Relaxed structures from a DFT study of interstitial H near the interface of amorphous La2O3 on amorphous SiO2

They can include metastable forms and reference structures, such as a clean host or a free molecule. Learned potentials proposed many of the starting structures, and made any amorphous part.

A periodic cell (HLa72O248Si70, charge +1), relaxed in HSE06:
391
Lattice="11 11 0 -11 11 0 0 0 26.0342" pbc="T T T"
O 4.558 5.741 -0.002
La -6.103 10.428 0.03
Si 1.384 14.883 0.041
La 4.819 10.424 0.059
Si 1.355 3.773 0.206
O -5.313 8.092 0.195
O 5.687 8.088 0.292
O 0.941 19.158 0.282
O 0.966 8.054 0.366
La -9.736 11.724 0.425
O 7.327 10.812 0.524
La 1.287 11.86 0.46
O -3.621 10.873 0.617
La -2.389 2.909 0.787
O 9.89 11.383 0.836
La -2.261 14.046 0.835
O 2.729 14.333 0.83
La -0.729 6.326 0.885
O -1.063 11.42 0.9
O 0.122 14.294 0.855
La -0.604 17.39 0.92
O 0.085 3.181 1.024
O 2.741 3.292 0.969
O -8.017 10.302 1.025
O 2.947 10.438 1.086
La 2.843 18.105 1.349
La 2.765 6.808 1.394
O -4.819 14.313 1.598
O 6.049 14.279 1.558
O -2.234 4.846 2.141
La -3.701 8.896 2.337
O -2.134 16.016 2.251
O -5.664 10.535 2.374
O 5.309 10.614 2.448
O -1.563 7.954 2.498
La 7.201 9.096 2.463
O 0.989 17.171 2.58
O 0.826 5.824 2.676
O -1.444 19.502 2.744
O -9.758 11.695 2.819
La -4.444 16.413 2.78
La -4.498 5.308 2.861
O 1.27 11.906 2.889
O 8.496 12.945 2.884
O -2.293 13.144 2.938
O 4.112 16.799 2.891
O 4.176 5.686 2.955
O 2.667 8.135 3.341
La -7.864 10.534 3.337
La 10.042 10.986 3.312
La 2.627 15.011 3.27
La 2.982 10.451 3.432
La -0.908 11.148 3.41
La -4.479 12.391 3.416
La 6.231 12.608 3.424
O 2.657 19.318 3.433
La 2.978 3.733 3.466
La -0.84 3.815 3.883
O -4.637 7.511 3.998
O 6.381 7.605 3.976
O -3.109 10.229 4.102
La 0.224 7.476 4.161
O -6.548 13.248 4.225
La 0.245 18.63 4.242
O 7.845 10.311 4.404
O 3.638 13.324 4.388
La -1.494 14.903 4.436
O 6.599 14.962 4.548
O 0.473 9.741 4.724
O -3.889 15.479 4.677
O 0.936 14.793 4.831
O 1.266 3.391 4.927
O -0.846 1.662 5.003
La 4.046 7.109 4.959
La -7.007 7.176 4.97
O -0.774 12.614 5.237
O 0.356 20.862 5.241
H -7.037 12.039 5.363
O -0.83 5.501 5.484
O 3.699 4.904 5.621
La 1.513 12.687 5.639
O 3.487 16.046 5.607
O 6.113 12.387 5.726
O -4.138 12.695 5.66
O -0.929 16.927 5.713
O -7.501 11.267 5.77
La -3.707 8.668 5.942
O 3.033 10.693 5.928
La 7.431 8.611 6.003
La 1.109 1.231 6.079
O 1.809 7.272 6.059
La 5.111 14.46 6.21
La -5.426 14.553 6.166
O 1.778 18.413 6.179
La 8.329 12.139 6.282
La 1.499 5.011 6.742
O 5.296 8.227 6.806
O -5.831 8.277 6.816
La 1.406 16.174 6.772
La -2.32 12.09 6.864
La 1.357 9.416 6.957
La -2.196 5.436 7.537
O -2.193 14.394 7.549
La 0.75 20.028 7.453
O -2.394 3.018 7.623
O -2.408 7.701 7.557
O -3.713 10.299 7.607
O 7.329 10.419 7.562
La 4.835 10.617 7.576
O -0.563 10.568 7.702
O 1.44 13.817 7.73
O -1.837 19.211 7.671
O 1.454 2.732 7.816
La -6.156 10.504 7.825
O 10.466 11.344 7.788
La -2.148 16.835 7.789
O -4.827 4.916 8.05
O -4.635 16.166 8.098
O -5.886 13.144 8.247
O 4.928 13.006 8.309
O -8.461 10.003 8.417
O -0.123 5.182 8.509
O 2.813 9.934 8.647
O -0.049 16.47 8.659
O 2.905 5.385 8.827
O 2.94 16.417 8.869
La -6.139 6.748 9.014
La 4.812 6.855 9.041
La -1.832 9.369 9.08
La 9.021 10.125 9.138
La -0.488 2.803 9.212
La -7.826 13.947 9.349
La 6.938 13.991 9.287
La -0.475 14.131 9.294
La -3.991 14.19 9.275
La 3.12 13.958 9.406
O -5.987 9.195 9.772
O 5.242 9.164 9.818
O -2.166 12.563 9.829
O -2.468 4.529 10.101
O 8.788 12.387 10.128
O -2.341 15.658 10.187
La 1.128 6.058 10.388
O -0.189 8.224 10.447
O 0.373 19.662 10.428
La 1.275 17.156 10.52
O 1.119 3.676 10.716
La -8.316 9.826 10.76
La 3.023 9.901 10.848
O -8.393 12.215 10.849
O 1.182 14.747 10.775
O 2.671 12.267 10.967
O -4.859 6.635 11.076
O 6.135 6.579 11.104
O 3.194 7.295 11.078
O 3.237 18.311 11.142
O -2.597 9.849 11.326
O 8.494 9.829 11.418
O -4.478 13.441 11.527
O -6.841 14.81 11.496
O 4.15 14.842 11.549
O 6.491 13.43 11.599
La 6.399 8.832 11.722
La -4.719 8.899 11.681
La -2.454 12.162 12.034
La -2.948 5.378 12.074
La -2.982 16.39 12.193
La 8.453 12.184 12.313
O -6.223 10.54 12.427
O 4.954 10.61 12.408
Si -5.624 14.181 12.388
Si 5.369 14.217 12.436
La 1.982 2.589 12.53
La -0.777 8.715 12.595
La 2.011 13.631 12.615
O -0.302 17.35 12.639
La -0.696 19.809 12.572
La 4.225 6.101 12.742
O -0.356 6.23 12.669
La 4.272 17.136 12.801
O 1.554 9.65 12.944
O 0.009 12.495 12.9
O 0.011 1.468 13.014
O -9.466 9.732 13.039
O -2.164 3.4 13.23
O 1.953 5.051 13.182
O -2.191 14.354 13.201
O -5.021 15.456 13.166
O 6.008 15.495 13.178
O 1.958 16.121 13.192
O -2.83 7.636 13.334
O -6.394 13.088 13.358
O 4.604 13.131 13.431
O -2.791 18.631 13.368
Si -6.298 11.485 13.703
Si 4.756 11.516 13.704
Si 0.58 5.601 13.832
Si 0.576 16.669 13.825
O -5.316 7.738 13.879
O 5.707 7.668 13.874
O -1.524 10.73 13.859
O 9.511 10.676 13.981
Si -0.416 11.795 14.313
Si -0.407 0.777 14.429
Si 2.034 10.161 14.386
O 3.317 11.177 14.374
Si -8.965 10.21 14.484
O -7.71 11.248 14.471
Si 7.146 7.745 14.603
Si -3.865 7.771 14.583
O -4.966 11.316 14.637
O 6.09 11.369 14.649
O -0.263 15.5 14.591
Si -1.539 3.495 14.706
O -0.208 4.442 14.671
Si -1.548 14.482 14.665
O 0.954 6.794 14.924
O 0.944 17.827 14.951
O 0.85 11.068 15.065
O -10.152 11.078 15.212
O -1.019 13.041 15.214
O -1.105 2.021 15.265
O -8.481 8.895 15.316
O 2.496 8.873 15.274
O 3.533 6.34 15.414
O -3.644 9.164 15.394
O 7.324 9.153 15.397
O 3.532 17.361 15.419
O -2.694 4.121 15.675
O -3.563 6.603 15.674
Si 2.236 7.353 15.726
O -2.696 15.095 15.66
O -3.544 17.579 15.693
Si 2.236 18.374 15.744
Si -4.304 10.535 15.901
Si 6.686 10.528 15.917
O -5.325 15.768 16.188
O 5.673 15.785 16.183
Si -3.728 5.16 16.357
Si -3.725 16.129 16.366
Si 4.252 5.405 16.594
O -3.183 11.444 16.638
Si 4.256 16.426 16.596
O 7.793 11.39 16.726
O 5.425 10.241 16.885
O 3.146 4.279 16.963
O -5.492 10.244 16.959
O 3.15 15.297 16.953
O 2.107 7.361 17.34
O 2.107 18.363 17.356
O 0.985 13.891 17.718
O 1.009 2.843 17.754
O 4.481 6.4 17.849
O 4.495 17.425 17.843
O -3.353 5.181 17.947
Si -2.694 12.154 17.998
O -3.358 16.146 17.959
O -1.099 1.326 18.142
Si 8.29 12.159 18.055
O -1.088 12.343 18.08
Si 2.412 3.512 18.187
O -3.414 13.588 18.2
O 7.596 13.614 18.178
Si 2.402 14.521 18.161
Si 3.34 7.419 18.405
Si 5.194 9.873 18.433
Si 3.352 18.439 18.404
O -7.071 8.917 18.544
O 3.935 8.891 18.549
Si -5.791 9.881 18.494
O 3.407 13.345 18.607
O -7.556 13.37 18.663
Si -0.226 13.542 18.744
Si -0.22 2.536 18.771
O -1.194 3.832 18.891
Si -2.812 3.961 18.868
O -1.215 14.818 18.929
Si -2.835 14.934 18.901
O 6.559 9.176 19.002
O -4.484 9.144 19.147
O -6.155 11.225 19.318
O 4.842 11.217 19.26
O -3.105 11.31 19.297
O 1.984 4.522 19.387
O 7.848 11.382 19.391
O 1.992 15.518 19.375
O 2.862 6.918 19.837
Si -7.223 12.308 19.83
Si 3.771 12.293 19.775
O 2.882 17.922 19.83
Si -3.375 9.928 20.039
Si 7.605 9.923 19.996
O 0.374 2.175 20.245
O 9.059 9.24 20.226
O 0.386 13.14 20.199
O -1.947 9.207 20.304
O -8.565 11.549 20.311
O 2.442 11.519 20.276
O -3.315 4.087 20.397
O -3.352 15.056 20.43
Si 2.503 5.518 20.544
Si 2.522 16.518 20.521
O 4.411 13.167 20.98
O 3.819 4.808 21.143
Si -9.89 12.021 21.126
Si 1.115 11.992 21.087
O -6.608 13.165 21.062
O 3.844 15.813 21.105
O 0.342 8.204 21.245
O 0.054 10.795 21.221
O 0.327 19.217 21.18
O 0.057 21.814 21.213
Si -0.739 20.422 21.32
Si -0.731 9.4 21.379
O 6.789 10.059 21.374
O -4.116 10.248 21.433
O 1.472 5.918 21.735
O 1.483 16.927 21.701
Si -6.613 14.53 21.923
Si 4.423 14.521 21.854
Si -3.513 3.847 21.973
Si -3.548 14.812 22.01
Si 1.341 18.478 22.204
O 2.857 19.106 22.193
Si 1.343 7.458 22.278
O 2.867 8.061 22.265
O 5.907 14.87 22.328
O -5.123 14.874 22.387
O 1.654 12.537 22.517
O -3.01 13.355 22.516
O 8.044 13.408 22.5
O -9.357 12.559 22.565
O -2.844 5.054 22.798
O -1.418 9.364 22.83
O -1.461 20.399 22.754
Si -4.675 10.101 22.903
Si 6.293 10.069 22.875
O -2.844 15.981 22.853
O -6.232 9.69 23.056
O 4.743 9.678 23.122
O 3.561 14.285 23.207
O -7.487 14.314 23.277
Si -7.124 8.369 23.397
Si 3.868 8.351 23.477
O 6.394 11.549 23.506
O -6.09 7.188 23.75
O -3.827 8.996 23.718
O 7.16 9.017 23.734
O -4.599 11.525 23.671
O 0.833 18.717 23.713
O 4.906 7.179 23.846
O 0.845 7.711 23.79
Si -8.524 13.155 23.833
Si 2.483 13.167 23.763
Si -3.439 12.662 23.928
Si 7.544 12.655 23.858
Si -2.261 19.694 23.936
Si -2.256 8.693 24.006
O -2.005 18.125 24.006
O -2.021 7.117 24.171
Si -2.719 5.646 24.295
Si -2.684 16.679 24.3
O -2.18 11.894 24.625
O 8.776 11.861 24.574
O -10.063 10.279 24.686
O 1.394 13.992 24.657
O 1.375 2.871 24.812
O -7.96 8.648 24.771
O 0.911 10.254 24.839
O -7.606 12.271 24.827
O 3.352 12.287 24.798
O 3.04 8.655 24.85
O 6.93 13.674 24.919
Si 1.338 19.772 24.892
O -4.186 5.901 24.979
Si 1.336 8.75 25.006
O -4.011 13.721 24.967
O -4.115 16.972 25.035
Si -5.51 6.818 25.244
O -1.85 4.804 25.31
Si 5.527 6.823 25.327
O -1.887 9.338 25.436
O 9.145 9.302 25.374
O -1.776 15.921 25.352
La 4.849 14.524 25.712
La -6.104 14.465 25.813
Si 8.776 10.818 25.866
Si -2.182 10.872 25.93
O 1.396 16.462 25.939
O 1.346 5.339 25.998
O 4.474 16.796 25.956

A periodic cell (HLa72O248Si70, net moment 1 μB), relaxed in HSE06:
391
Lattice="11 11 0 -11 11 0 0 0 26.0342" pbc="T T T"
La 4.959 10.449 0.044
La -6.047 10.476 0.012
O 4.551 16.801 -0.002
Si 1.348 3.915 0.227
O -5.26 8.128 0.228
O 5.73 8.125 0.205
Si 1.332 14.889 0.218
O 0.944 8.222 0.284
O 0.918 19.204 0.288
La -9.657 11.826 0.428
O -3.586 10.866 0.527
O 7.41 10.865 0.53
La 1.345 11.795 0.479
La -2.333 3.042 0.739
La -2.45 14.028 0.722
O -1.025 11.428 0.791
O 9.959 11.477 0.772
La -0.787 17.547 0.84
La -0.765 6.57 0.862
O 2.765 3.472 0.952
O -7.933 10.441 1
O 3.066 10.4 1.043
O 2.746 14.447 0.95
O 0.116 3.274 1.068
O 0.103 14.287 1.103
La 2.707 17.956 1.333
La 2.703 6.991 1.405
O 6.064 14.319 1.439
O -4.854 14.384 1.406
O -2.243 5.054 2.09
O -2.227 16.021 2.108
O -5.593 10.626 2.378
O 5.418 10.674 2.4
La -3.748 9.088 2.475
La 7.281 9.128 2.527
O 0.735 17.068 2.522
O -1.491 19.329 2.527
La -4.536 5.481 2.641
O 0.67 6.078 2.599
O -1.484 8.418 2.574
O -9.723 11.71 2.787
O -2.355 13.138 2.839
O 4.198 5.997 2.904
O 1.289 11.701 2.872
O 8.635 13.171 2.853
La -4.447 16.497 2.854
O 4.155 16.984 2.888
La -7.792 10.557 3.345
La -0.925 11.027 3.279
La 10.092 11.142 3.26
O 2.564 19.264 3.343
La 3.355 3.864 3.412
O 2.527 8.272 3.408
La 3.239 10.544 3.393
La 3.328 14.873 3.413
La -4.616 12.639 3.467
La 6.4 12.705 3.453
La -0.629 14.829 3.573
La -0.692 3.988 3.771
O -4.541 7.554 4.011
O 6.368 7.676 4.045
O -5.224 14.9 4.09
O 5.897 15.017 4.134
La 0.314 18.708 4.111
O -7.191 12.77 4.189
La 0.206 7.61 4.257
O -3.132 10.415 4.308
O 3.847 12.848 4.302
O 7.945 10.393 4.357
O 1.46 3.706 4.692
O 1.436 14.702 4.689
O -0.585 1.82 4.932
O -0.582 12.798 4.92
La -6.956 7.266 4.959
La 4.009 7.292 5
O 0.218 20.897 4.99
O 0.049 9.825 5.091
H -1.7 16.784 5.33
O -0.732 16.642 5.366
O -0.8 5.593 5.495
La -9.379 12.529 5.541
La 1.611 12.538 5.56
O 3.758 5.104 5.716
O -4.293 12.875 5.702
O 6.736 12.889 5.7
O 3.699 16.103 5.666
O 3.046 10.447 5.951
O -7.922 10.498 6.012
O 1.786 7.375 6.147
La 7.443 8.537 6.128
La -3.5 8.614 6.058
O 1.786 18.361 6.073
La 8.708 12.028 6.337
La -2.289 12.091 6.341
La 5.373 14.584 6.36
La -5.472 14.693 6.38
La 1.571 5.088 6.723
La 1.572 16.102 6.749
O -5.637 8.188 6.833
O 5.315 8.171 6.937
La 1.281 9.47 7.096
La 1.333 20.447 7.068
O -3.504 10.402 7.526
O 1.725 2.699 7.575
O 7.476 10.38 7.581
O 1.712 13.711 7.588
O -2.068 3.003 7.693
La -2.036 5.53 7.731
O -2.07 7.886 7.728
La -6.108 10.415 7.781
La 4.861 10.432 7.802
O -2.149 14.036 7.753
O 10.641 11.212 7.892
O -0.409 11.256 7.915
O -2.127 18.867 7.882
O -4.567 4.938 7.969
La -2.178 16.556 8.077
O -5.874 12.954 8.32
O 5.116 12.964 8.312
O -4.658 15.908 8.269
O 0.03 5.15 8.552
O 0.027 16.176 8.583
O -8.098 9.644 8.703
O 2.784 10.02 8.707
O 3.017 16.284 8.843
O 2.987 5.311 8.859
La -0.22 2.514 9.036
La 4.872 6.733 9.107
La -6.065 6.787 9.052
La -0.264 13.516 9.052
La -1.755 9.815 9.176
La 9.279 9.851 9.202
La -7.728 13.881 9.345
La 7.191 13.893 9.263
La -3.873 13.805 9.351
La 3.255 13.805 9.389
O -5.522 9.032 9.682
O 5.179 9.092 9.805
O -2.512 4.652 10.113
O -2.034 12.346 10.147
O 8.983 12.363 10.125
O -2.495 15.6 10.234
La 1.212 5.927 10.418
La 1.293 16.857 10.434
O 0.165 8.689 10.531
O 0.203 19.853 10.592
O 1.198 3.605 10.671
O 1.21 14.552 10.677
O -8.476 12.145 10.797
La -8.436 9.732 10.907
La 2.744 9.744 10.909
O 2.628 12.148 10.941
O 3.188 7.201 11.117
O 3.21 18.244 11.102
O -4.904 6.569 11.157
O 6.106 6.576 11.193
O -2.522 9.809 11.439
O 8.45 9.823 11.446
O -6.816 14.733 11.512
O 4.169 14.765 11.516
O -4.469 13.306 11.635
O 6.544 13.376 11.558
La -4.654 8.865 11.715
La 6.341 8.854 11.729
La -2.97 5.357 12.121
La -2.99 16.347 12.222
La -2.423 12.124 12.311
La 8.56 12.157 12.279
O -6.286 10.464 12.427
Si -5.622 14.104 12.43
Si 5.398 14.144 12.393
La 2.001 2.538 12.504
O 4.774 10.477 12.461
O -0.338 6.238 12.616
La -0.712 8.739 12.635
La 2.024 13.543 12.573
O -0.37 17.253 12.628
La -0.748 19.763 12.681
La 4.255 6.056 12.785
La 4.279 17.084 12.768
O 0.056 1.447 13.08
O 1.527 9.701 13.118
O 0.06 12.454 13.098
O 1.915 16.044 13.118
O 1.928 5.007 13.159
O -9.51 9.675 13.168
O -5.025 15.379 13.212
O 6.002 15.414 13.174
O -2.149 3.372 13.258
O -2.163 14.343 13.289
O -2.83 7.614 13.369
O -6.441 13.02 13.379
O 4.618 13.051 13.368
O -2.844 18.626 13.394
Si -6.314 11.413 13.703
Si 4.714 11.451 13.716
Si 0.572 5.605 13.801
Si 0.558 16.612 13.792
O -5.33 7.678 13.913
O 5.656 7.68 13.919
O -1.456 10.671 14.056
O 9.523 10.691 14.052
Si -0.383 0.78 14.499
Si 2.052 10.187 14.548
O -7.685 11.17 14.537
O 3.316 11.22 14.511
Si -0.37 11.765 14.509
Si -3.878 7.736 14.607
Si 7.101 7.744 14.626
Si -8.973 10.176 14.588
O -4.924 11.265 14.572
O 6.08 11.299 14.613
Si -1.535 3.498 14.733
O -0.249 4.508 14.686
O -0.23 15.478 14.665
Si -1.522 14.476 14.75
O 0.978 6.827 14.858
O 0.955 17.811 14.874
O -1.05 2.052 15.318
O -10.137 11.082 15.305
O 0.884 11.063 15.297
O -1.039 13.033 15.342
O 3.522 6.303 15.412
O -8.494 8.861 15.421
O 2.555 8.868 15.365
O -3.677 9.124 15.442
O 3.505 17.303 15.413
O 7.306 9.129 15.46
O -2.707 4.092 15.706
O -3.57 6.571 15.697
Si 2.24 7.335 15.721
O -2.686 15.103 15.718
O -3.583 17.569 15.703
Si 2.215 18.317 15.742
Si -4.319 10.519 15.893
Si 6.688 10.534 15.916
O -5.341 15.737 16.201
O 5.653 15.745 16.182
Si -3.752 5.13 16.369
Si -3.747 16.127 16.381
Si 4.24 5.384 16.603
Si 4.233 16.379 16.594
O -3.212 11.431 16.654
O 7.813 11.435 16.655
O -5.56 10.304 16.91
O 5.461 10.32 16.948
O 3.132 4.265 16.981
O 3.132 15.247 16.964
O 2.079 7.299 17.333
O 2.06 18.255 17.354
O 0.929 2.916 17.755
O 4.475 6.401 17.839
O 0.952 13.874 17.754
O 4.466 17.381 17.842
O -3.406 5.176 17.965
Si -2.742 12.16 18.013
Si 8.267 12.175 18.012
O -3.394 16.175 17.973
O -1.13 1.356 18.144
O -1.135 12.332 18.149
Si 2.359 3.52 18.192
O -3.446 13.607 18.176
O 7.546 13.613 18.179
Si 2.371 14.508 18.187
Si 3.326 7.422 18.376
Si -5.853 9.882 18.432
Si 3.319 18.402 18.381
O -7.113 8.89 18.457
O 3.902 8.905 18.477
Si 5.165 9.891 18.467
O -7.662 13.327 18.653
O 3.369 13.34 18.669
Si -0.275 2.571 18.79
Si -0.266 13.547 18.779
Si -2.895 3.958 18.898
O -1.252 14.829 18.931
Si -2.87 14.949 18.889
O -1.276 3.839 18.969
O -4.517 9.148 19.033
O 6.492 9.155 19.083
O -6.241 11.191 19.304
O 4.78 11.2 19.338
O -3.209 11.344 19.315
O 7.808 11.354 19.31
O 1.962 4.539 19.393
O 1.964 15.54 19.375
O 2.854 6.949 19.817
Si -7.289 12.29 19.829
Si 3.724 12.296 19.846
O 2.867 17.941 19.833
Si -3.426 9.906 19.97
Si 7.598 9.929 19.991
O 0.348 2.193 20.244
O -1.965 9.232 20.19
O 9.056 9.248 20.198
O 0.347 13.19 20.243
O -3.466 4.092 20.403
O -8.613 11.543 20.375
O 2.392 11.547 20.363
O -3.414 15.079 20.401
Si 2.503 5.551 20.524
Si 2.49 16.54 20.524
O -6.641 13.184 21.019
O 3.845 4.851 21.078
Si 1.055 12.038 21.145
O 4.357 13.179 21.051
O 3.815 15.834 21.106
O 0.321 8.239 21.164
O -0.004 10.834 21.202
Si -9.945 12.049 21.158
O 0.349 19.261 21.167
O -0.01 21.85 21.25
Si -0.768 9.424 21.292
Si -0.757 20.428 21.312
O -4.187 10.094 21.372
O 6.87 10.169 21.4
O 1.476 5.962 21.715
O 1.445 16.95 21.7
Si 4.339 14.547 21.902
Si -6.641 14.555 21.869
Si -3.607 3.845 21.986
Si -3.583 14.83 21.979
Si 1.332 7.519 22.21
O 2.853 8.128 22.188
Si 1.327 18.502 22.216
O 2.863 19.072 22.223
O -3.005 13.38 22.446
O 7.982 13.398 22.447
O -5.155 14.859 22.376
O 5.823 14.868 22.415
O 1.556 1.629 22.588
O 1.548 12.598 22.587
O -1.492 9.383 22.721
O -1.495 20.331 22.729
O -2.899 5.035 22.796
O -2.895 16.027 22.798
Si -4.705 10.061 22.863
Si 6.29 10.132 22.868
O 4.736 9.733 23.016
O -6.258 9.674 23.081
O -7.566 14.402 23.192
O 3.408 14.376 23.222
Si -7.134 8.348 23.439
Si 3.867 8.41 23.394
O -4.607 11.523 23.536
O 6.356 11.59 23.559
O 0.824 7.801 23.712
O -3.848 9.002 23.723
O 0.803 18.772 23.716
O -6.092 7.179 23.807
O 4.918 7.247 23.753
O 7.135 9.083 23.755
Si -3.454 12.646 23.832
Si 7.548 12.678 23.845
Si 2.393 13.22 23.834
Si -8.581 13.262 23.819
Si -2.266 8.701 23.929
O -2.012 7.131 24.04
Si 8.703 8.714 23.952
O -2.112 18.136 24.102
Si -2.7 5.672 24.268
Si -2.776 16.66 24.28
O -2.196 11.886 24.532
O 8.795 11.872 24.508
O -10.023 10.337 24.697
O 0.971 10.361 24.715
O 1.362 3.009 24.821
O -7.975 8.635 24.801
O 3.043 8.701 24.765
O -7.626 12.398 24.79
O 3.363 12.374 24.81
O 1.322 13.945 24.84
Si 1.351 8.846 24.904
O -4.068 13.691 24.859
O 6.989 13.735 24.891
Si 1.331 19.822 24.906
O -4.131 5.955 25.012
O -4.244 16.885 24.976
O -1.777 4.886 25.277
Si -5.47 6.849 25.297
Si 5.466 6.866 25.262
O -1.825 9.334 25.343
O -1.857 15.877 25.296
O 9.187 9.348 25.351
La 4.85 14.515 25.65
La -6.143 14.599 25.666
Si -2.15 10.864 25.843
Si 8.839 10.875 25.837
O 4.409 5.867 25.945
O 1.277 16.444 25.949
O 1.272 5.48 26.017
